DFT (r2SCAN) predicts that heavily Zr-doped In2O3 (Ia-3) with 3.12% substitution on the In sublattice (9.5×10²⁰ cm⁻³) (charge-neutral periodic doping, site bonded to 6 oxygen atoms, cell fixed to the undoped r2SCAN lattice, dopant site symmetry 2, no spin-orbit interaction) (remark: not checked against measurements; another form is close in energy, and other methods may prefer it) has a Fermi level above the conduction band edge of 1.162 eV.
harmonic transition-state theory on optB88-vdW//rev-vdW-DF2 predicts that the elementary step SiCl2F2* → SiClF2* + Cl* over the silicon-terminated (021) facet of C49-phase TiSi2 (axis convention a < c < b) (remark: the same calculation in rev-vdW-DF2 missed its lab check on barriers; the saddle is mainly another motion than the bond's breaking) has a log10 of the forward rate constant in s⁻¹ (200 °C) of 6.7, a log10 of the forward rate constant in s⁻¹ (300 °C) of 7.6, a log10 of the forward rate constant in s⁻¹ (400 °C) of 8.3, a log10 of the backward rate constant in s⁻¹ (300 °C, per site at unit coverages) of -1.1 and a log10 of the reaction probability per collision from the gas (300 °C) of -5.4.
DFT (r2SCAN) predicts that a Na-on-In substitution (NaIn) in indium gallium zinc oxide in No. 160 has a Bader charge of the Na atom (defect charge 0) of 0.86 e and a Bader charge of the Na atom (defect charge -2) of 0.86 e.
HSE06 ΔSCF on r²SCAN+rVV10 geometries predicts that an F atom (bonded to Si of the surface; the lower in binding energy of 2 such) of reacted F2 (split into 2 × F (on Si)) on non-crystalline Si3N4 functionalized with NH2 at 4.3 groups/nm² and NH at 4.3 groups/nm² (surface coverage 0.86 nm⁻²) (remark: its lab check passed, but had no case like this; one small patch, and a learned potential made the glass; the surface is metastable, as it has a lower form; other products may be lower) has a core-level F 1s binding energy (from the vacuum level of the adsorbate-free surface, calibrated to one measured line) of 689.53 eV.
r²SCAN+rVV10 predicts that a Fe-on-Al substitution (FeAl) in zinc blende aluminum antimonide has a Bader charge of the Fe atom (defect charge 0) of 0.60 e, a Bader charge of the Fe atom (defect charge -1) of 0.53 e and a Bader charge of the Fe atom (defect charge -2) of 0.31 e.
rev-vdW-DF2 predicts that NH2NH(a) → NH2(a) + NH(a) on the molybdenum (111) surface has a N-N distance in the transition state (breaking bond) of 1.85 Å, a magnitude of the transition state's imaginary frequency (rigid slab) of 541 cm-1, a net Bader charge on the adsorbate in the transition state of -0.79 e and a zero-point correction to the forward barrier of -0.10 eV.
harmonic transition-state theory on RPBE//rev-vdW-DF2 predicts that CH3C(CH2)NH2* dissociation to CH3C(CH)NH2* + H* at the (0001) surface of cobalt has a log10 of the forward rate constant in s⁻¹ (200 °C) of 9.1, a log10 of the forward rate constant in s⁻¹ (300 °C) of 9.8, a log10 of the forward rate constant in s⁻¹ (400 °C) of 10.4, a log10 of the backward rate constant in s⁻¹ (300 °C, per site at unit coverages) of 7.8 and a log10 of the reaction probability per collision from the gas (300 °C) of -7.8.
DD-PBE0 on HSE06 geometries predicts that an As-on-Hf substitution (AsHf) in baddeleyite-type hafnium oxide (charge -2, spin 1/2, about C1 symmetry, nucleus: O with 3 Hf at 2.05 to 2.15 Å, 2.95 Å from the atom with the most spin) (remark: this charge is never the stable one) has an isotropic ¹⁷O hyperfine coupling a of -12.3 MHz, an axial ¹⁷O hyperfine coupling b (A∥ = a + 2b) of -1.86 MHz, a quadrupole coupling eQVzz/h of ¹⁷O of 1.01 MHz and a net spin on the atom (in its Voronoi cell) of 0.021 electrons.
ωB97M-V//r²SCAN+rVV10 predicts that CF2 on bare h-La2O3(0001) (coverage 0.83 per nm², reacted: split into CO (with O from the surface, on La) and 2 × F (on La), 2 C-F bonds opened) (remark: not checked against measurements; other products may be lower) has a reactive adsorption energy from the gas (negative if exothermic) of -4.65 eV.
DFT (r2SCAN) gives W at the symmetric [1-100] tilt grain boundary with (11-21) boundary plane in hcp Ru (Ru substitutional site, 1.9 Å off the boundary plane, 1 solute/0.84 nm²) (remark: this method missed its lab check) a segregation energy from a substitutional site in bulk Ru (negative if bound) of -0.11 eV.
ωB97M-V//r²SCAN+rVV10 predicts that iPrOH adsorbed on hydroxylated anatase TiO2(001), with 4.7 terminal OH per nm² (coverage 0.78 × 10¹⁴ cm⁻², molecular state) (remark: not checked against measurements; the real surface's reconstruction is left out) has an adsorption energy (negative if bound) of -0.96 eV.
RPBE//rev-vdW-DF2 predicts that the step from cyclo[CH2CH2CHCHCH2CHCHCH]* and O* (initial state) to cyclo[CH2CHCHCHCH2CHCHCH]* and OH* (final state) on the Rh(111) facet (remark: a lower path, on which other bonds change too, may exist) has an activation barrier from the separately adsorbed reactants of 1.35 eV.